Calculated properties

RPA@r²SCAN run on CaZnSiGeN4 (I-4) (remark: doubtful: it includes the strain energy of another functional's geometry) finished: energy of mixing from CaZnSi2N4 and CaZnGe2N4 in the I-4 structure = 16.10 meV/atom